First-principles data

crystal; symmetry; case; theory; result
CoGaF6; R-3, No. 148; P = 5 GPa; GGA-PBEsol; "mean density of states in a window of roughly ±0.2 eV centred on EF 0.735 states/eV per atom; DOS spin polarization near EF -100 %; largest single-site spin moment (m_max) 3.110 Bohr magnetons"
Cu2NiCo2; C2/m, No. 12; ε_[010] = +1%, uniaxial; r2SCAN meta-GGA; "mean density of states in a window of roughly ±0.2 eV centred on EF 0.707 states/eV per atom; DOS spin polarization near EF -60.60 %; largest single-site spin moment (m_max) 1.901 Bohr magnetons"
CuFe2Zr3; Cmmm, No. 65; -; MS-B86bl; mean density of states in a window of roughly ±0.2 eV centred on EF 0.598 states/eV per atom
LaHgPb; P63mc; -; HISS; mean density of states in a window of roughly ±0.2 eV centred on EF 0.581 states/eV per atom